- La3NiSi3 (space group Imm2), (010) surface, 8.7 Å film: EV93 WF 2.85 eV
- Sc3Te2S2 (space group C2/m), (110) surface, 10.7 Å film: HSE12s WF 4.11 eV
- Co2Pt (space group I4/mmm), (110) face, slab thickness = 3.7 Å: PBEsol WF 5.17 eV
- PdAuIn2, (110)-oriented film, ~12 Å thick, outermost In replaced by Ag: PBEsol WF 4.88 eV